With r2SCAN meta-GGA, we obtain for LaScTeO₆ in P3̄1c a r2SCAN phonon thermal conductivity in the a direction at room temperature from Boltzmann transport theory of 6.14 W/(m·K), a BTE-calculated b-direction phonon thermal conductivity κph at room temperature in r2SCAN of 6.14 W/(m·K), a c-axis lattice thermal conductivity at room temperature from the Boltzmann transport equation with r2SCAN of 5.14 W/(m·K), a Λ at κ_cum/κL = 0.5 (r2SCAN phonon BTE, 300 K) of 21.1 nm, a direction-averaged phonon thermal conductivity of the isotopically pure crystal at room temperature from the Boltzmann transport equation with r2SCAN of 5.83 W/(m·K) and a four-phonon (4ph) share of scattering among the phonons responsible for heat transport at room temperature from the Peierls–Boltzmann equation in r2SCAN of 4.4 %. With r2SCAN+U, we obtain for olivine-type LiMgAsO₄ a compression modulus of 88 GPa. Calculations on the (0001) surface of NiMnF6 in R-3 with r2SCAN+U yield a surface energy σ of 0.61 J m-2. With r2SCAN meta-GGA, we obtain for LuZnAsO in P4/nmm an elastic shear modulus of 36 GPa and a Young modulus of 95 GPa. With r2SCAN meta-GGA, we obtain for Zr₂V₂C₃ in C2/m a ρ_calc of 6.12 g/cm3, an energy relative to competing phases of 4 meV atom⁻¹, an E_coh of 7.04 eV atom⁻¹ and an electronic DOS g(EF) of 0.40 per eV per atom. Calculations on hexagonal Li₂O₂ (gap: HSE06, wavelength: 589, thickness: 500) with r2SCAN with independent particles and HSE06's gap yield a polarization anisotropy of the absorption onset of 0.63 eV, an α at λ = 589 nm of 0.00 per μm, a photovoltaic efficiency limit for an absorber thickness of 500 nm of 0.0 %, a high-frequency dielectric constant ε∞ in the independent-particle approximation of 2.69 and a νd of 49.7. With r2SCAN meta-GGA, we obtain for HfVGe in I4/mmm a ρ_calc of 10.06 g/cm3, an energy relative to competing phases of -71 meV atom⁻¹, an E_coh of 5.66 eV atom⁻¹ and an electronic DOS g(EF) of 0.33 per eV per atom. Calculations on Na₂ZrSe₃ in C2/m (gap: HSE06, wavelength: 589, thickness: 500) with r2SCAN with independent particles and HSE06's gap, where absorption reaches 1 per μm (remark: by direct transitions alone, 0.42 eV above the indirect gap) yield a photon energy at α = 1 × 10⁴ cm⁻¹ of 2.55 eV.